formula & system & method & remark & change in the interfacial barrier E$_{C}$ − E$_{F}$ on ferroelectric switching (P away from minus toward the electrode) [eV] \\
\hline
W/o-Hf$_{0.5}$Zr$_{0.5}$O$_{2}$/W stack in short circuit ((001)-oriented Pca2_1 film, (110)-oriented metal) & 8 cation planes thick, ordered alloy, bcc W strained to fit the film, abrupt single-domain model, polarization counted from cubic fluorite, with 1 O added for each outermost cation at its top interface, at the top electrode & PBEsol on r²SCAN+rVV10 geometries & the same calculation in r2SCAN+rVV10 missed its lab check; includes any change in the interface's bonding & 0.52 \\
a shorted capacitor of polar (Pca21) HfO2 (001) between N-ended HfN(111) electrodes & 8 cation planes thick, rock-salt HfN strained to fit the film, abrupt single-domain model, polarization counted from cubic fluorite & PBEsol with a finer k-mesh on r²SCAN+rVV10 geometries & the same calculation in r2SCAN+rVV10 missed its lab check; the electrode is strained by up to 5.8%; an electrode reconstructed; includes any change in the interface's bonding & -0.29 \\
shorted metal-ferroelectric-metal structure of Pca2_1 HfO$_{2}$(001) with N-terminated TiN(111) as top and bottom electrodes & 8 cation planes thick, rock-salt TiN strained to fit the film, abrupt single-domain model, polarization counted from cubic fluorite & PBEsol with a finer k-mesh on r²SCAN+rVV10 geometries & the same calculation in r2SCAN+rVV10 missed its lab check; an electrode reconstructed; includes any change in the interface's bonding & -1.78 \\
a shorted capacitor of polar (Pca21) Hf0.5Zr0.5O2 (001) between RuAl(110) electrodes & 8 cation planes thick, ordered alloy, CsCl-type RuAl strained to fit the film, abrupt single-domain model, polarization counted from cubic fluorite, with 1/2 O removed and 1/2 N added for each outermost cation at its top interface, at the bottom electrode & TASK on r²SCAN+rVV10 geometries & the same calculation in r2SCAN+rVV10 missed its lab check; includes any change in the interface's bonding & -0.02 \\